Computed values

Within LDA, a (1 0 0)-oriented surface of tetragonal Cu₅Ni₂Pt (I4/mmm) (film thickness 5.4 Å) is found to have a net spin moment of 0.11 Bohr magnetons per atom.
A (11-20)-oriented surface of rhombohedral CuRu₃Ta₂Ti₂ (R3m) (film thickness 10.9 Å) was studied in r2SCAN+D3(BJ)-ATM (remark: doubtful: it includes the strain energy of another functional's geometry), where its γ_surf equals 2.50 J/m2.